Q: What does LDA give for neutral v_Sb in half-Heusler ScNiSb (48-atom cell) (remark: doubtful)?
A: The M_tot per cell is 0.001 μ_B and the maximum site-projected spin moment is 0.000 μ_B.

Q: What does PBE give for neutral v_Te in monoclinic ordered MnSe0.5Te0.5 (Cm, #8) (32-atom cell)?
A: The M_tot per cell is 0.000 μ_B and the maximum site-projected spin moment is 4.130 μ_B.

Task: estimate the PBEsol result for N_O (site 3 of 4) in orthorhombic ordered Sn0.75Ge0.25O2 (Pmmm, #47) (1 in 16).
Answer: M_tot per cell 1 μ_B and maximum site-projected spin moment 0.563 μ_B

Task: estimate the PBE result for neutral v_Mg in monoclinic MgGeO3 (C2/m, #12) (30-atom cell).
Answer: M_tot per cell 2 μ_B and maximum site-projected spin moment 0.420 μ_B